Calculated properties

| Crystal | Space group | Method | Result |
|---|---|---|---|
| LaAgSe2 | P212121 | r2SCAN+rVV10 | electron mass (along a) 0.67 m_e; electron mass (along b) 1.4 m_e; electron mass (along c) 6.8 m_e |
| Al4IrEuSi2 | P4/mmm, no. 123 | DFT (r2SCAN) | field gradient Vzz (Eu) 6.23 ×10²¹ V/m²; field gradient's asymmetry (Eu) 0.00; quadrupole coupling size (Eu) 136 MHz; highest NQR line (Eu) 40.8 MHz; field gradient Vzz (Al) 2.94 ×10²¹ V/m²; field gradient's asymmetry (Al) 0.87 |
| Cu2Fr3Cl8 | C2/m, no. 12 | r2SCAN+rVV10 | states at Fermi level with spin-orbit coupling 0.22 per eV per atom |
| Pt5FeTi4 | P4/mmm, no. 123 | DFT (r2SCAN) | colour CIELAB (L*) 75; colour CIELAB (a*) 1; colour CIELAB (b*) 1; colour CIELAB (C*) 2 |
| GaPtSb | F-43m, no. 216 | DFT (r2SCAN) | wavelength (dip in reflectance) 670 nm; reflectance (dip in reflectance) 42 % |
| AuKRb2O2 | Pnnm, no. 58 | r2SCAN+rVV10 | electrons per atom (filled shells, O 2p) 5.2; band centre from the valence band top (filled shells, O 2p) -1.72 eV |
| AlWP | I4mm, no. 107 | DFT (r2SCAN) | bulk modulus 187 GPa |
| Cu3ScSi2 | Immm, no. 71 | DFT (r2SCAN) | colour CIELAB (L*) 77; colour CIELAB (a*) 2; colour CIELAB (b*) -2; colour CIELAB (C*) 3 |